| formula | symmetry | system | method | work function [eV] |
|---|---|---|---|---|
| BaPdP (barium palladium phosphide) | I41md | (100) slab, 4.4 Å film | PBEsol | 2.08 |
| Cr-Mn compound Cr2Mn | - | thin (0001)-oriented layer, about 12 Å thick ({111} on the underlying cubic axes), with V for the outermost Cr | r2SCAN | 3.50 |
| TiNiGe (titanium nickel germanide) | Pnma | (010) slab, 5.6 Å film | r2SCAN | 4.59 |
| Mg-Y-Cu compound Mg3YCu3 | - | thin (0001)-oriented layer, about 9 Å thick (on the ordered crystal's own axes), with Cd for the outermost Mg | LDA | 4.12 |
| Ni8Sb | I4/mmm | (101) surface, 12.9 Å film | vdW-DF-C09 | 4.56 |
| Pt-Cu compound PtCu2 | P-3m1 | (10-10) slab, 11.6 Å film | HSE06 | 4.83 |
| La3P2S (11-20) surface | P-3m1 | 6.3 Å film | TM | 2.82 |
| Ni3InBi | P-6m2 | (11-20) surface, 4.3 Å film | LDA | 4.32 |
| Zr3As2 (zirconium arsenide) | Pnma | (100) slab, 10.5 Å film | PBEsol | 3.82 |
| ScZrCoSi2 (scandium zirconium cobalt silicide) | C2/m | (010) slab, 7.7 Å film | HSE06 | 4.26 |
| Mg2Rh3Ge2 | R-3m | (10-11) surface, 10.9 Å film | PBEsol | 4.21 |
| Ba-Au-Ga compound BaAu2Ga2 | I4/mmm | (100) slab, 9.1 Å film | r2SCAN | 3.56 |